Computed values

HSE06+D3(BJ) run on PtVSnS₆ [Cm] finished: magnetization M = 0.11 μ_B/atom